DFT results

Formula, Space group, Case, Functional, Average nearest-neighbor distance [angstrom], Vertical distance between the film's topmost and bottommost nuclei [angstrom], Minimum nearest-neighbour distance [angstrom]
Fe-Co compound Fe3Co, #129, "(1 0 0) face, 8.4 Å thick film", r2SCAN, 2.409, 7.065, 2.368
Ag3PSe4, #31, "(1 0 0) face, 3.9 Å thick film", r2SCAN, 2.346, 3.787, 2.217
titanium indium nitride Ti2InN, #166, "(11-20) face, 4.6 Å thick film", r2SCAN, 2.226, 3.371, 1.933
aragonite CaCO3, #62, "(0 0 1) face, 11.9 Å thick film", HSE06, 1.496, 10.76, 1.258